Calculated properties

beta-Si3N4 (P63/m) | hybrid DFT (HSE06) | computed band gap 5.79 eV; vs measured: Si3N4 (amorphous): band gap 5.0 eV (298 K)
Au2Ag8InSb (C2/m), under 2.5 GPa | DFT-PBEsol | computed band gap 0.00 eV
BaCa2Sb2 (P-3m1) | hybrid DFT (HSE06) | computed band gap 1.74 eV
La2Al2Se3S (Cm) | DFT (r2SCAN) | computed band gap 0.52 eV
ZnWN2 (P63/mmc) | DFT (r2SCAN) | computed band gap 0.48 eV
HgO (P63mc), lattice parameters set to CdO values | SCAN+rVV10 | computed band gap 0.00 eV; vs measured: unstrained HgO (montroydite, Pnma): band gap 1.9 eV
Fe3RuPt8 (C2/m) | AM05 (remark: not the ground state) | computed band gap 0.00 eV
Ti2Rh4SiGe (Cmmm), -0.75% biaxial strain in the (001) plane | hybrid DFT (HSE06) | computed band gap 0.00 eV
LaBrI2 (Cmcm), +3% biaxial (010) strain at constant perpendicular cell length | TASK | computed band gap 3.34 eV
Ga3Al2AsSb4 (Imm2), -0.75% uniaxial strain along [010] | hybrid DFT (HSE06) | computed band gap 0.98 eV
Co3NiFe4 (Im-3m) | HSEsol | computed band gap 0.00 eV
InGa6As7 (I-4m2) | HISS | computed band gap 1.50 eV
Pb4PBiO (I4mm), lattice parameters set to Ba4PBiO values | LAK | computed band gap 0.42 eV
LiGaC (F-43m) | DFT-PBEsol | computed band gap 0.94 eV
Cs3KAu2AsP (Pm), +2% biaxial (001) strain at constant perpendicular cell length | DD-r²SCANH | computed band gap 1.86 eV
Ti3MoN4 (P-6m2), lattice parameters set to W3MoN4 values | DFT-PBEsol | computed band gap 0.00 eV
CdO2 (Pa-3), lattice parameters set to MgO2 values | DD-r²SCANH | computed band gap 4.80 eV
In2Ga2P2SbAs (P2) | vdW-DF3-opt2 | computed band gap 0.00 eV
CaHgCl2 (R-3m) | r²SCAN+SOC | computed band gap 3.31 eV
TiNbW2N4 (Amm2) | DFT-PBEsol | computed band gap 0.00 eV
CsZnBiBr6 (P312), lattice parameters set to CsCdBiBr6 values | DFT (LDA) (remark: doubtful: it relaxed to a cell whose proportions differ from the given one's by over 8%) | computed band gap 3.07 eV
AgAl3 (Pmmm) | hybrid DFT (HSE06) | computed band gap 0.00 eV
SnSi3Ge6 (Cm), +1.12% shear deformation between [010] and [100] | hybrid DFT (HSE06) | computed band gap 0.85 eV
YCrF6 (R-3), -3% (0001) biaxial strain | PBE0 | computed band gap 6.62 eV